{"compound": "Na3LiZn2S4", "space_group": "Imm2", "system": "under 5 GPa pressure", "method": "DFT-PBEsol", "V/N [A^3/atom]": 17}
{"compound": "Pb5SSe2Te2", "space_group": "R3m", "method": "DFT-HSE06", "theoretical band gap [eV]": 0.8}